At the r2SCAN meta-GGA level, Na3CuO2 (space group Ibam) shows an energy of formation of -1.23 eV per atom.

According to r2SCAN meta-GGA, Ir2Cu (space group P-3m1) has an energy of formation of 0.06 eV per atom.